Sc5In3N8 [Fmm2], neutral V_N (site 2 of 4), 32 atoms per supercell, pure elements as reference
functional: DFT-PBEsol
formation energy: 2.9 eV

La2Mn3RhP4 [P-4m2], Cu_Mn (site 3 of 3), 1 of 9 replaced
functional: optB88-vdW
remark: doubtful: it includes the strain energy of another functional's geometry
substitution energy: 2.3 eV

hexagonal Sb2Te [P-3m1], Ga substituting for Sb (site 2 of 3), 1 in 24
functional: vdW-DF-cx
density of states within about 0.4 eV of the Fermi level: 0.223 states/eV per atom

KAuC2 [P4/mmm], (110)-oriented surface, d_slab = 9.0 Å
functional: HSE12
ionization energy: 5.7 eV